First-principles data

(10-13)[1-210] symmetric tilt grain boundary in hcp Hf by PBEsol (remark: not checked against measurements) → work of separation 3.77 J/m²
(021) twinning interface in monoclinic HfO2 by PBEsol (remark: not checked against measurements) → work of separation 2.23 J/m²
B-decorated interface (8.1 B/nm²) between two L1_2-phase Al3Sc(111) crystals, listed from the bottom up, close-packed rows parallel, the two leads aligned by RPBE (remark: the same calculation in r2SCAN missed its lab check; an idealized interface; a lower structure may exist) → work of separation (at the weakest cut) 1.90 J/m²
Σ3 ATGB with boundary planes (110) and (114) and tilt axis [1-10] in cubic rock-salt TiN by RPBE (remark: not checked against measurements) → work of separation 2.68 J/m²
the Σ9 (221)[1-10] symmetric tilt grain boundary in CsCl-type RuAl by r²SCAN (remark: not checked against measurements) → work of separation 3.98 J/m²
Σ61 (650)[001] symmetric tilt grain boundary in fcc Rh by PBEsol (remark: not checked against measurements; a lower structure may exist; may depend on the cell's size) → work of separation 4.82 J/m²
the bcc Mo(110) / 10.7 O atoms per nm² / bcc Mo(110) junction, listed from the bottom up, close-packed rows parallel by r²SCAN (remark: this method missed its lab check; an idealized interface) → work of separation (at the weakest cut) 1.89 J/m²
Σ5 (210)[001] symmetric tilt grain boundary in CsCl-type RhAl by RPBE (remark: not checked against measurements) → work of separation 2.46 J/m²